Computed values

CrNb2CN2 (Immm) | hybrid DFT (HSE06) | density of electronic states g(E) within roughly 0.4 eV on either side of the Fermi level 0.293 states/eV per atom | max. atomic spin moment ms 2.544 Bohr magnetons
face-centered cubic palladium | DFT (LDA) | density of electronic states g(E) within roughly 0.4 eV on either side of the Fermi level 1.815 states/eV per atom
In7SnPb (P312) | r2SCAN+SOC | density of electronic states g(E) within roughly 0.4 eV on either side of the Fermi level 0.445 states/eV per atom | alloy formation enthalpy from the P-31m parent compounds In7Sn2 and In7Pb2 2.061 meV per atom
β-MoNi4 | DFT (r2SCAN) | density of electronic states g(E) within roughly 0.4 eV on either side of the Fermi level 1.024 states/eV per atom | frequency of the highest optical mode at Γ in the computed cell 275.1 cm^-1
NiPt5Cu4Ga2 (C2/m), external pressure of 8 GPa | DFT (r2SCAN) | density of electronic states g(E) within roughly 0.4 eV on either side of the Fermi level 0.388 states/eV per atom
Au3Ag (Fmmm) | WC | density of electronic states g(E) within roughly 0.4 eV on either side of the Fermi level 0.290 states/eV per atom
Ta6CN5 (P-6m2) | optB88-vdW | density of electronic states g(E) within roughly 0.4 eV on either side of the Fermi level 0.284 states/eV per atom
La3Y3Bi3TeSe2 (Cm) | DFT (PBEsol) | density of electronic states g(E) within roughly 0.4 eV on either side of the Fermi level 0.463 states/eV per atom | Hill shear modulus 33.79 GPa | aggregate Young's modulus Y (VRH) 86.27 GPa | frequency of the highest optical mode at Γ in the computed cell 170.1 cm^-1 | alloy formation enthalpy from the R3m parent compounds LaYBiTe and LaYBiSe 7.096 meV per atom | Poisson's ratio (Hill) 0.276
V5Co (P2/m) | DFT (LDA) | density of electronic states g(E) within roughly 0.4 eV on either side of the Fermi level 1.164 states/eV per atom
HfTi4VN6 (P4/mmm) | DFT (r2SCAN) | density of electronic states g(E) within roughly 0.4 eV on either side of the Fermi level 0.506 states/eV per atom
BaSrCaFeO5 (Imm2) | WC | density of electronic states g(E) within roughly 0.4 eV on either side of the Fermi level 0.335 states/eV per atom | degree of spin polarisation around EF -79.57 %
ZrVB4 (P6/mmm), (2,2) superlattice | DFT (PBEsol) | density of electronic states g(E) within roughly 0.4 eV on either side of the Fermi level 0.260 states/eV per atom
ZrMo3S6Te2 (P3m1) | rev-vdW-DF2 | density of electronic states g(E) within roughly 0.4 eV on either side of the Fermi level 0.244 states/eV per atom | max. atomic spin moment ms 0.005 Bohr magnetons
Ru2CuAl9 (P-3m1) | DFT (LDA) | density of electronic states g(E) within roughly 0.4 eV on either side of the Fermi level 0.348 states/eV per atom
TiSe (Pnma) | optB86b-vdW | density of electronic states g(E) within roughly 0.4 eV on either side of the Fermi level 0.641 states/eV per atom
Na2FeBr4 (Cmmm) | LAK | density of electronic states g(E) within roughly 0.4 eV on either side of the Fermi level 0.364 states/eV per atom | degree of spin polarisation around EF -100 % | max. atomic spin moment ms 3.623 Bohr magnetons
Ga7AlN5As3 (P3m1), under biaxial strain of -4.5% in the (0001) plane, other dimensions fixed | DFT (PBEsol) | density of electronic states g(E) within roughly 0.4 eV on either side of the Fermi level 0.110 states/eV per atom | energy difference ΔE with respect to the unstrained lattice 57.79 meV per atom | half-trace of the in-plane stress tensor (compression negative) -15.19 GPa
CaLa2SnN (P4/mmm) | LDA (VWN) | density of electronic states g(E) within roughly 0.4 eV on either side of the Fermi level 0.517 states/eV per atom
Nb2Se (P4/nmm) | optB86b-vdW | density of electronic states g(E) within roughly 0.4 eV on either side of the Fermi level 0.603 states/eV per atom
CaMgAu2Al (F222) | AM05 | density of electronic states g(E) within roughly 0.4 eV on either side of the Fermi level 0.465 states/eV per atom
Hf2MoPt (P4/mmm) | DFT (r2SCAN) | density of electronic states g(E) within roughly 0.4 eV on either side of the Fermi level 0.614 states/eV per atom
MgZnZr2Rh2 (Imma) | DFT (LDA) | density of electronic states g(E) within roughly 0.4 eV on either side of the Fermi level 0.640 states/eV per atom
WGe5C6 (C222), using the WSi5C6 cell parameters | DFT (PBEsol) | density of electronic states g(E) within roughly 0.4 eV on either side of the Fermi level 0.335 states/eV per atom
ScNbSi (P4/nmm) | r2SCAN-L | density of electronic states g(E) within roughly 0.4 eV on either side of the Fermi level 0.762 states/eV per atom